Simulation summary

C1 Ni1 O3 (space group R-3c), neutral V_{Ni}, 40-site supercell by DFT-PBEsol → total magnetic moment per cell 0.003 μ_B, largest single-site spin moment (m_max) 1.535 μ_B
ordered Ge0.375Si0.625 (space group Amm2), neutral V_{Si} (next to 4 Si), 32-atom supercell at +4.5% (001) epitaxial strain by DFT (LDA) → total magnetic moment per cell 0.002 μ_B, largest single-site spin moment (m_max) 0.000 μ_B
w-BN, neutral V_{B}, 36-atom supercell at +1.5% (0001) epitaxial strain by DFT-PBEsol (remark: doubtful: the moment doesn't fit the electron count, so bands are partly filled on this k-mesh) → total magnetic moment per cell 1.222 μ_B, largest single-site spin moment (m_max) 0.414 μ_B
Ca1 Fe2 O12 Si4 (space group C2), N_{O} (site 5 of 6), on 1 of 24 sublattice sites by r2SCAN+rVV10 (remark: not the ground state) → total magnetic moment per cell 19 μ_B, largest single-site spin moment (m_max) 3.973 μ_B
Mg2OsH6 (space group Fm-3m), Sc substituting for Mg, 1 in 8 by DFT-PBE (remark: doubtful) → total magnetic moment per cell 0.332 μ_B, largest single-site spin moment (m_max) 0.083 μ_B
ordered Hf0.25Zr0.25Ti0.5O2 (space group Cmm2), vanadium-for-titanium substitution (site 1 of 2), x_V = 25% by SCAN → total magnetic moment per cell 1 μ_B, largest single-site spin moment (m_max) 0.971 μ_B
ordered K0.5Na0.5LiSe (space group P4mm), Sb_{Se} (site 1 of 2), on 1 of 8 sublattice sites by PW91 → total magnetic moment per cell 1 μ_B, largest single-site spin moment (m_max) 0.587 μ_B
Cr1 O3 (space group Ama2), Nb_{Cr}, on 1 of 8 sublattice sites by vdW-DF2 → total magnetic moment per cell 1 μ_B, largest single-site spin moment (m_max) 0.641 μ_B
ordered Hf0.5Zr0.5SiO4 (space group I-4m2), neutral V_{Si} (site 2 of 2), 36-site supercell by DFT-PBEsol → total magnetic moment per cell 4 μ_B, largest single-site spin moment (m_max) 0.711 μ_B
As3 F3 Y4 (space group P2/m), O_{F} (2-fold site), x_O = 16.7% by DFT-PBEsol (remark: doubtful) → total magnetic moment per cell 0.000 μ_B, largest single-site spin moment (m_max) 0.000 μ_B
Ca2 Ge1 (space group I4/mmm), neutral V_{Ca}, 24-atom supercell at +1.5% (001) epitaxial strain by DFT-PBE → total magnetic moment per cell 2 μ_B, largest single-site spin moment (m_max) 0.193 μ_B
periclase (MgO), P_{O}, on 1 of 16 sublattice sites by DFT-PBE → total magnetic moment per cell 1 μ_B, largest single-site spin moment (m_max) 0.316 μ_B
Fe2 O9 Se3 (space group P6_3/m), neutral H_{i}, 28-site supercell by WC (remark: not the ground state) → total magnetic moment per cell 19 μ_B, largest single-site spin moment (m_max) 3.880 μ_B
Ga1 P1 (space group C2/m), neutral P_{i}, 36-atom supercell at -1% (11-20) epitaxial strain by DFT-PBE (remark: doubtful) → total magnetic moment per cell 0.482 μ_B, largest single-site spin moment (m_max) 0.147 μ_B
ordered Sn0.5Ge0.5O2 (space group I-4m2), Bi_{Sn}, on 1 of 5 sublattice sites by DFT (r2SCAN) (remark: doubtful) → total magnetic moment per cell 0.969 μ_B
layered hexagonal AlN (space group P63/mmc), Mg substituting for Al, 1 in 16 by DFT (r2SCAN) (remark: doubtful) → total magnetic moment per cell 0.003 μ_B, largest single-site spin moment (m_max) 0.000 μ_B